First-principles data

Formula	Symmetry	System	Functional	Remark	Energy of formation [eV/atom]
Ta5C3P2	#166	-	optB88-vdW	doubtful: it includes the strain energy of another functional's geometry	-0.74
Ba2MnGa2O6	#166	-	DFT-PBEsol	-	-2.09
FePt6Ag	#139	-	DFT-r2SCAN	doubtful: it includes the strain energy of another functional's geometry	-0.11
Ir2Rh3Ag	#156	-	PET-OMat-S (machine-learned potential)	-	0.12
Ti2Ge	#140	-	DFT-r2SCAN	-	-0.62
NbW2Pt2Al4	#21	-	DFT-HSE06	-	-0.22
ZrNiCuIn	#216	-	RPA@r²SCAN	-	-0.40
Hf2B3	#63	-	PET-OMat-S (machine-learned potential)	-	-0.89
CsCaSbCl6	#149	-	DFT-PBEsol	-	-1.73
Nb3B4	#71	-	DFT-HSE06	-	-0.91
TaSn3Se8	#10	-	r²SCAN+rVV10	-	-0.54
Ca3C	Cmme	-	DFT-HSE06	-	0.54
Y2LuHf3Ir6	#71	-	DFT-r2SCAN	-	-0.90
SiSb2Te4	#160	R3m order with 30% unlike pairs	PET-OMAD-S (machine-learned potential)	doubtful: it includes the strain energy of another functional's geometry	-0.04
Hf3RuCo2	#164	-	PET-OMat-S (machine-learned potential)	-	-0.51
MgRhSi2	#11	-	DFT-HSE06	-	-0.57